{"compound": "free-standing (100) slab of tetragonal (P42/nmc) ZrO2 with 8 cation layers", "system": "surface cell repeated 2 by 1, nothing adsorbed, indexed using cell edges of 3.6, 3.6 and 5.2 Å", "method": "r2SCAN+rVV10", "remark": "not checked against measurements; the film left that phase as it relaxed, and what it became depends on the search", "mean bond length of O bound to 3 cations (at the surface) [Å]": 2.15, "mean Bader charge of O bound to 3 cations (at the surface) [e]": -1.31}
{"compound": "free-standing (111) slab of polar orthorhombic (Pca21) HfO2 with 5 cation layers", "system": "polar axis [001], 1 added O (peroxo) per side per 45 Å² cell", "method": "r2SCAN+rVV10", "remark": "not checked against measurements", "mean bond length of O bound to 3 cations (at the polarization's positive face) [Å]": 2.15, "mean Bader charge of O bound to 3 cations (at the polarization's positive face) [e]": -1.33, "mean bond length of O bound to 4 cations (at the polarization's positive face) [Å]": 2.18, "mean Bader charge of O bound to 4 cations (at the polarization's positive face) [e]": -1.34, "mean bond length of peroxide O bound to 2 cations (at the polarization's positive face) [Å]": 2.23, "mean Bader charge of peroxide O bound to 2 cations (at the polarization's positive face) [e]": -0.70}
{"compound": "a free-standing (-111) film of 3 cation layers cut from monoclinic (P21/c) Hf0.5Zr0.5O2", "system": "Hf and Zr in alternate planes, with 4 × (O replaced by 2 F) on each face per 44 Å² cell", "method": "r2SCAN+rVV10", "remark": "not checked against measurements", "mean bond length of O bound to 3 cations (at the surface) [Å]": 2.07, "mean Bader charge of O bound to 3 cations (at the surface) [e]": -1.25, "mean bond length of O bound to 4 cations (at the surface) [Å]": 2.19, "mean Bader charge of O bound to 4 cations (at the surface) [e]": -1.32}